When CaO4S [P6222] is calculated with r²SCAN, the magnetic moment is 0.0 μ_B/atom.
We ran the study of a defect (r2SCAN, against HSE06's band edges) on the Al_i defect in Ag6O8SSi [I41/amd] and found that its formation energy of the defect with the Fermi level at mid-gap, under growth conditions that favour it is 5.60 eV and its energy to form the interstitial from its elemental reservoir at a mid-gap Fermi level is -2.16 eV.